substitutional Ni on Si sites at the (131) twin boundary of C54-TiSi₂, Si-site substitution at a distance of 0.5 Å from the boundary plane, 0.73 nm² per solute atom, lattice parameters ordered a < b < c
functional: r²SCAN
remark: not checked against measurements
bulk-to-segregation-site energy difference for the solute, substitutional in bulk TiSi₂ as reference (negative = exothermic segregation): -1.15 eV

Co substituting for Ti at the coincidence interface of C54 TiSi2(001) with Ta-terminated WC-type TaN(0001), one solute atom per 1.38 nm², matched at 7:19 surface cells, rotated by 4.2°, TaN strained by -1.2% and -1.8%, with a the shortest axis and c the longest
functional: GGA-PBEsol
remark: not checked against measurements; an idealized interface, with no sites tried inside the TaN; may depend strongly on the coverage
solute binding energy at the most stable site relative to a substitutional site in bulk TiSi₂, negative if bound: -1.30 eV